At the r2SCAN on r2SCAN+rVV10 geometries level, P3̅m1 HfS₂ with Br at 6.2×10²⁰ cm⁻³ on 2.08% of S sites (layered bulk, ordered array of neutral dopants, undoped r2SCAN+rVV10 cell) (remark: the same calculation in HSE06 missed its lab check) shows a change from spin-orbit coupling in the optical effective mass (undoped host with as many electrons in rigid bands) of 0.0 %.

According to r2SCAN, the P-4m2 phase of GaAlAs₂ with zinc substituted for 3.12% of its aluminum atoms (3.4×10²⁰ dopants per cm³) (long-range-ordered alloy, regularly spaced neutral dopants, constrained to the pristine r2SCAN cell) (remark: the same calculation in HSE06 missed its lab check) has a change from spin-orbit coupling in the optical effective mass (undoped host with as many holes in rigid bands) of 23 %.